Computed values

Task: estimate the HISS result for interstitial O near the Si(110)/SiO2 interface (3.2 Å into the amorphous SiO2 from interface 1, bonded to 2 Si at charge 0, bonded to 1 H + 1 Si at charge -2) (remark: one site in one model; shallow levels aren't counted).
Answer: stable defect charge state q from VBM to CBM of Si 0.00 e